According to r²SCAN+rVV10, silicon dioxide (Cmcm, no. 63) (no spin) has a density ρ of 2.42 g/cc and a cohesive energy E$_c$ of 6.52 eV per atom. When SiO2 (hexagonal quartz-like) is measured, the density is 2.65 g/cm³. When SiO2 (α) is measured, the cohesive energy is 1851 kJ/mol (0 K, from formation enthalpies).
According to r²SCAN+rVV10, the potassium bismuth technetium oxide KBiTc$_2$O$_6$ (Pmn2$_1$, no. 31) has a density ρ of 7.26 g/cc, an energy above the convex hull of competing phases of 14 meV/atom and a cohesive energy E$_c$ of 5.05 eV per atom.
According to r2SCAN meta-GGA, the chromium niobium oxide CrNb$_{12}$O$_{10}$ (I4mm, no. 107) has a density ρ of 7.47 g/cc, an energy above the convex hull of competing phases of 31 meV/atom, a cohesive energy E$_c$ of 6.64 eV per atom and a N(E$_F$) of 0.33 per eV per atom.
At the r2SCAN meta-GGA level, the gallium hafnium nitride GaHfN (P3m1, no. 156) shows a density ρ of 10.23 g/cc, an energy above the convex hull of competing phases of 148 meV/atom, a cohesive energy E$_c$ of 5.79 eV per atom and a N(E$_F$) of 0.25 per eV per atom.
According to r²SCAN+rVV10, Ti$_3$S$_4$F (P1, no. 1) has a density ρ of 3.51 g/cc, an energy above the convex hull of competing phases of 36 meV/atom, a cohesive energy E$_c$ of 5.46 eV per atom and a N(E$_F$) of 0.47 per eV per atom.
At the r2SCAN meta-GGA level, the Nd-Hf-Al compound NdHfAl$_2$ (P6$_3$/mmc, no. 194) shows a density ρ of 7.15 g/cc, an energy above the convex hull of competing phases of 49 meV/atom and a N(E$_F$) of 0.75 per eV per atom.
At the r2SCAN meta-GGA level, the calcium yttrium cobalt carbide Ca$_2$Y$_3$Co$_5$C$_5$ (P4$_2$/mmc, no. 131) shows a density ρ of 4.96 g/cc, a cohesive energy E$_c$ of 5.41 eV per atom and a N(E$_F$) of 0.486 per eV per atom.
At the r²SCAN+rVV10 level, the tantalum tin arsenide Ta$_4$SnAs$_5$ (R$\bar{3}$m, no. 166) shows a density ρ of 10.81 g/cc, an energy above the convex hull of competing phases of 206 meV/atom, a cohesive energy E$_c$ of 5.57 eV per atom and a N(E$_F$) of 0.32 per eV per atom.